Calculated properties

NiTa2O6 (nickel tantalate) in P-1, -2% equibiaxial strain in (001) | PBEsol (remark: doubtful) | mean electron mass 3.08 electron masses